Simulation summary

Q: What does LDA give for HfCl4 in #13?
A: The formation energy is -2.04 eV/atom.
When it is measured, the formation enthalpy is -991.9 kJ/mol, or -2.056 eV/atom (298 K).

Q: What does PBE give for Ga on the Zn site (GaZn) (site 4 of 4) in Zn4MgO5 in #160 (substituted fraction x = 1/12) (remark: doubtful)?
A: The calculated widest gap near the Fermi level is 0.569 eV.
Experimentally, Zn0.8Mg0.2O (alloy, wurtzite, P63mc) has an optical gap of 3.75 eV (film, 300 K, nominal composition, Mg fraction 0.1725 by EDX, Tauc plot of absorption).